Calculated properties

According to LC-ωPBE-D3(BJ)/SMD//B3LYP-D4, the aqueous cleavage of the Si-O bond of Si(OSiH3)(OH)2-OSiH3 (a cluster model of SiO2) by acid hydrolysis with H3O⁺ (1 further explicit water, etchant at 1 mol/L, associative path) (remark: this method missed its lab check; the change with temperature is unreliable; with so few waters the barrier may be far off) has a log10(k_Eyring/s⁻¹) per bond at 80 °C with 1 mol/L etchant of -0.4 and a log10(k_Eyring/s⁻¹) per bond at 160 °C with 1 mol/L etchant of 0.5.
According to PBE0-D3(BJ)/SMD//B3LYP-D4, the wet-chemical oxidation of the Ge-Ge bond in a Ge(GeH3)2(OH)-GeH3 cluster representing germanium by aqueous PAA (peracetic acid) (one-step oxidation, [etchant] = 1 M, 3 extra explicit H2O) (remark: this method missed its lab check; ωB97M-V's barriers for Ge and SiGe are far above those from measured etch rates) has a log10(k_Eyring/s⁻¹) per bond at 25 °C with 1 mol/L etchant of -6.0.
According to ωB97M-V/C-PCM//B3LYP-D4, the reaction of the H2PO4⁻ anion with Si(OSiH3)(OH)2–OH (model compound for SiO2) that cleaves the Si–O linkage in water (3 additional explicit H₂O, etchant at 1 mol L⁻¹, associative reaction path) (remark: this method missed its lab check; the change with temperature is unreliable) has a log10(k_Eyring/s⁻¹) per bond at 80 °C with 1 mol/L etchant of 4.9 and a log10(k_Eyring/s⁻¹) per bond at 160 °C with 1 mol/L etchant of 4.5.
At the LC-ωPBE-D3(BJ)/SMD//B3LYP-D4 level, HBr attack on a Zn(OH)(H2O)2-SeH cluster representing ZnSe with Zn–Se bond rupture in aqueous medium (3 more waters included explicitly, 1 mol dm⁻³ etchant with its components already associated, metal first takes up the new ligand) (remark: this method missed its lab check; the change with temperature is unreliable; the metal has fewer neighbors than in many solids, so may react far more easily than its film; the metal may hold too few waters; ωB97M-V's barriers on metals are below measured ones) shows a base-10 logarithm of the per-bond Eyring rate in s⁻¹ at 80 °C and a pre-associated etchant concentration of 1 mol L⁻¹ of 4.6.
According to r²SCAN-D4/SMD//B3LYP-D4, the breaking of the Si–C bond in SiF3-CH2SiH3 (model cluster for SiC or SiCO) by aqueous H3PO4 (3 additional explicit H₂O, etchant at 1 mol L⁻¹, associative reaction path) (remark: this method missed its lab check; the change with temperature is unreliable) has a log10(k_Eyring/s⁻¹) per bond at 80 °C with 1 mol/L etchant of -8.7 and a log10(k_Eyring/s⁻¹) per bond at 160 °C with 1 mol/L etchant of -6.7.
According to PBE0-D3(BJ)/SMD//B3LYP-D4, the aqueous cleavage of the Mo-O bond of MoO2(OH)-OMoO2OH (a cluster model of MoO3) by H3PO4 (2 further explicit waters, etchant at 1 mol/L, a path on which the metal first binds the new group) (remark: this method missed its lab check; the change with temperature is unreliable; a lower path may exist; the metal has fewer neighbors than in many solids, so may react far more easily than its film; the metal may hold too few waters; ωB97M-V's barriers on metals are below measured ones; forms with a further bridge, which can be much lower, were left out) has a log10(k_Eyring/s⁻¹) per bond at 80 °C with 1 mol/L etchant of 6.6 and a log10(k_Eyring/s⁻¹) per bond at 160 °C with 1 mol/L etchant of 5.8.
According to ωB97M-V/C-PCM//B3LYP-D4, the aqueous cleavage of the Si-Si bond of Si(SiH3)F2-SiH3 (a cluster model of silicon) by water (no further explicit waters, etchant at 1 mol/L, direct path with no adduct) (remark: this method missed its lab check; the change with temperature is unreliable) has a log10(k_Eyring/s⁻¹) per bond at 80 °C in pure water of -8.8 and a log10(k_Eyring/s⁻¹) per bond at 160 °C in pure water of -5.6.
At the LC-ωPBE-D3(BJ)/SMD//B3LYP-D4 level, the aqueous oxidation of the Si-Sb bond of SiH2(OH)-SbH2 (a cluster model of antimony-doped silicon) by HO2⁻ (3 further explicit waters, etchant at 1 mol/L, multistep oxidation) (remark: this method missed its lab check; the change with temperature is unreliable) shows a log10(k_Eyring/s⁻¹) per bond at 80 °C with 1 mol/L etchant of 3.7.
At the ωB97M-V/C-PCM//B3LYP-D4 level, reaction of In(OH)2(H2O)-OSn(OH)3 with HF2⁻ in water breaking the In-O bond (cluster model of an In, Ga, Zn or Sn oxide such as IGZO or ITO) (1 M etchant, 3 more waters treated explicitly, bond from the metal to the incoming group forms first) (remark: this method missed its lab check; the change with temperature is unreliable; the metal has fewer neighbors than in many solids, so may react far more easily than its film; the metal may hold too few waters; ωB97M-V's barriers on metals are below measured ones; forms with a further bridge, which can be much lower, were left out) shows a log10(k_Eyring/s⁻¹) per bond at 80 °C with 1 mol/L etchant of 4.1.
According to ωB97M-V/C-PCM//B3LYP-D4, the aqueous cleavage of the Si-H bond of Si-H on the dimer of a nine-atom cage cut from Si(100) and capped with H (a cluster model of silicon) by HF with H3O⁺ (with 3 extra waters treated explicitly, 1 mol L⁻¹ preassembled etchant, direct pathway involving no adduct) (remark: this method missed its lab check; the change with temperature is unreliable) has a base-10 logarithm of the per-bond Eyring rate in s⁻¹ at 80 °C and a pre-associated etchant concentration of 1 mol L⁻¹ of -11.6.
At the PBE0-D3(BJ)/SMD//B3LYP-D4 level, the cleavage of the Ga–N bond by aqueous F⁻ in the GaCl2(H2O)-NHGa(OH)2(H2O) cluster model of GaN (1 M etchant, 3 more waters treated explicitly, bond from the metal to the incoming group forms first) (remark: this method missed its lab check; the change with temperature is unreliable; the metal has fewer neighbors than in many solids, so may react far more easily than its film; the metal may hold too few waters; ωB97M-V's barriers on metals are below measured ones; forms with a further bridge, which can be much lower, were left out) shows a log10(k_Eyring/s⁻¹) per bond at 80 °C with 1 mol/L etchant of 3.9.
At the r²SCAN-D4/SMD//B3LYP-D4 level, the O-O-bond-conserving cleavage of the Si-N bond of Si(NH2)F2-N(SiH3)2 by anionic HO2⁻ in water (cluster model of silicon nitride) (3 additional explicit H₂O, etchant at 1 mol L⁻¹, associative reaction path) (remark: this method missed its lab check; the change with temperature is unreliable; probably overstates the barrier, as another protonated group would leave first; ωB97M-V's Si-N barriers are far below those from measured etch rates) shows a log10(k_Eyring/s⁻¹) per bond at 80 °C with 1 mol/L etchant of 5.8.
At the PBE0-D3(BJ)/SMD//B3LYP-D4 level, the reaction of the OH⁻ anion with SnF3–OSn(OH)3 (model compound for SnO2) that cleaves the Sn–O linkage in water (1 M etchant, +3 explicit H2O, hydrolytic cleavage) (remark: this method missed its lab check; the change with temperature is unreliable; the metal has fewer neighbors than in many solids, so may react far more easily than its film; the metal may hold too few waters; ωB97M-V's barriers on metals are below measured ones; forms with a further bridge, which can be much lower, were left out) shows a log10(k_Eyring/s⁻¹) per bond at 80 °C with 1 mol/L etchant of 2.7.
At the DLPNO-CCSD(T)/CBS//B3LYP-D4 plus ωB97M-V/SMD solvation level, the oxidation of the Ge–H bond of GeH3-H in aqueous H2O2/HF solution (3 extra waters included explicitly, relative to the preassociated etchant at 1 M, single-step oxidation path) (remark: this method missed its lab check; the change with temperature is unreliable; B3LYP-D4 and ωB97M-V disagree, so the saddle may be misplaced; ωB97M-V's barriers for Ge and SiGe are far above those from measured etch rates) shows a base-10 logarithm of the per-bond Eyring rate in s⁻¹ at 80 °C and a pre-associated etchant concentration of 1 mol L⁻¹ of -8.2.
According to r²SCAN-D4/SMD//B3LYP-D4, Si-N bond scission by aqueous H3PO4 in SiF3-N(SiH3)2 (a model cluster for Si3N4) (no explicit water beyond the model, etchant concentration 1 mol·L⁻¹, associative mechanism) (remark: this method missed its lab check; the change with temperature is unreliable; ωB97M-V's Si-N barriers are far below those from measured etch rates) has a log10(k_Eyring/s⁻¹) per bond at 80 °C with 1 mol/L etchant of 6.3 and a log10(k_Eyring/s⁻¹) per bond at 160 °C with 1 mol/L etchant of 5.8.
According to LC-ωPBE-D3(BJ)/SMD//B3LYP-D4, the aqueous cleavage of the Si-N bond of SiF3-NHCH3 (a cluster model of SiCN) by acid hydrolysis with H3O⁺ (3 further explicit waters, etchant at 1 mol/L, associative path) (remark: this method missed its lab check; the change with temperature is unreliable; probably too high, as the hydronium must stay beside the bond; ωB97M-V's Si-N barriers are far below those from measured etch rates) has a log10(k_Eyring/s⁻¹) per bond at 80 °C with 1 mol/L etchant of 2.6 and a log10(k_Eyring/s⁻¹) per bond at 160 °C with 1 mol/L etchant of 4.1.
At the PBE0-D3(BJ)/SMD//B3LYP-D4 level, the aqueous reaction of water with the SiO2 model cluster Si(OH)2F-OSiH3 that breaks the Si–O bond (associative pathway in pure water, 4 extra explicit H2O) (remark: this method missed its lab check; the change with temperature is unreliable) shows a log10(k_Eyring/s⁻¹) per bond at 80 °C in pure water of 2.9 and a log10(k_Eyring/s⁻¹) per bond at 160 °C in pure water of 2.9.
According to PBE0-D3(BJ)/SMD//B3LYP-D4, the attack of HF on SiF3-OAl(OH)2(H2O) (a cluster representing aluminum silicate) that breaks the Si–O bond in water (3 additional explicit H₂O, etchant at 1 mol L⁻¹, associative reaction path) (remark: this method missed its lab check; the change with temperature is unreliable; the metal has fewer neighbors than in many solids, so may react far more easily than its film; the metal may hold too few waters; forms with a further bridge, which can be much lower, were left out) has a log10(k_Eyring/s⁻¹) per bond at 80 °C with 1 mol/L etchant of 5.1.
According to ωB97M-V/C-PCM//B3LYP-D4, HF attack on a SiH2(GeH3)-GeH3 cluster representing SiGe with Si–Ge bond rupture in aqueous medium (1 extra explicit H2O, 1 M etchant, associative mechanism) (remark: this method missed its lab check; the change with temperature is unreliable; ωB97M-V's barriers for Ge and SiGe are far above those from measured etch rates) has a log10(k_Eyring/s⁻¹) per bond at 80 °C with 1 mol/L etchant of -12.1.
At the PBE0-D3(BJ)/SMD//B3LYP-D4 level, the reaction of Hf(OH)3-NHHf(OH)3 (a model cluster for the oxidized hafnium nitride surface) with H2O2 in water that breaks the Hf–N bond without O–O cleavage (1 M etchant, 3 more waters treated explicitly, bond from the metal to the incoming group forms first) (remark: this method missed its lab check; the change with temperature is unreliable; the metal has fewer neighbors than in many solids, so may react far more easily than its film; the metal may hold too few waters; ωB97M-V's barriers on metals are below measured ones; forms with a further bridge, which can be much lower, were left out) shows a log10(k_Eyring/s⁻¹) per bond at 80 °C with 1 mol/L etchant of 3.4.
According to ωB97M-V/C-PCM//B3LYP-D4, H3PO4 attack on a Hf(OH)3-OHf(OH)3 cluster representing HfO2 with Hf–O bond rupture in aqueous medium (1 M etchant, 4 more waters treated explicitly, bond from the metal to the incoming group forms first) (remark: this method missed its lab check; the change with temperature is unreliable; the metal has fewer neighbors than in many solids, so may react far more easily than its film; the metal may hold too few waters; ωB97M-V's barriers on metals are below measured ones; forms with a further bridge, which can be much lower, were left out) has a log10(k_Eyring/s⁻¹) per bond at 80 °C with 1 mol/L etchant of 4.1 and a log10(k_Eyring/s⁻¹) per bond at 160 °C with 1 mol/L etchant of 5.8.
According to LC-ωPBE-D3(BJ)/SMD//B3LYP-D4, the aqueous cleavage of the Si-H bond of Si-H on the dimer of a nine-atom cage cut from Si(100) and capped with H (a cluster model of silicon) by water (helped by NH3) (3 further explicit waters, etchant at 1 mol/L, associative path) (remark: this method missed its lab check; the change with temperature is unreliable) has a log10(k_Eyring/s⁻¹) per bond at 80 °C with 1 mol/L etchant of -4.8.
At the ωB97M-V/C-PCM//B3LYP-D4 level, the reaction of the OH⁻ anion with Si(OH)3–N(CH3)SiH3 (model compound for SiCN) that cleaves the Si–N linkage in water (3 additional explicit H₂O, etchant at 1 mol L⁻¹, associative reaction path) (remark: this method missed its lab check; the change with temperature is unreliable; ωB97M-V's Si-N barriers are far below those from measured etch rates) shows a log10(k_Eyring/s⁻¹) per bond at 80 °C with 1 mol/L etchant of 3.7.
At the r²SCAN-D4/SMD//B3LYP-D4 level, aqueous-phase rupture of the Si–O linkage by the HF2⁻ ion in zirconium silicate modeled as the cluster SiF3-OZr(OH)3 (3 additional explicit H₂O, etchant at 1 mol L⁻¹, associative reaction path) (remark: this method missed its lab check; the change with temperature is unreliable; the metal has fewer neighbors than in many solids, so may react far more easily than its film; the metal may hold too few waters; forms with a further bridge, which can be much lower, were left out) shows a log10(k_Eyring/s⁻¹) per bond at 80 °C with 1 mol/L etchant of 5.1.